{"compound": "2H-tin disulfide", "space_group": "No. 164", "lab value": "smallest direct gap = 2.88 eV (CdI2 type, single crystal, forbidden direct transitions, optical absorption)", "method": "HSEsol", "calculated Eg^dir [eV]": 2.532}
{"compound": "Li2PbWO6", "space_group": "P4/m", "method": "DFT-PBEsol", "calculated Eg^dir [eV]": 0.239}
{"compound": "Hf₃ZrO₈", "space_group": "No. 1", "system": "biaxial ε∥ = +1.5%, (001) plane", "method": "GW (G₀W₀@PBE)", "calculated Eg^dir [eV]": 5.916}
{"compound": "InGa₅P₆", "space_group": "No. 156", "method": "DFT-PBEsol", "calculated Eg^dir [eV]": 0.849}